DFT results

formula  symmetry  case  functional  remark  result
La2OS2  Pnma  (010) surface, 6.1 Å film  DFT (PBEsol)  -  surface energy 0.92 J/m2
(110) TiZrN2 surface  P4/mmm  4.4 Å film  r2SCAN meta-GGA  -  surface energy 1.48 J/m2
fcc Ca  Fm-3m  (110) surface, 11.7 Å film  DFT (PBEsol)  doubtful: it includes the strain energy of another functional's geometry  surface energy 0.59 J/m2
Ga6Te3Se2S  -  free-standing 2D crystal  DFT-LDA  doubtful  ionization energy 5.11 eV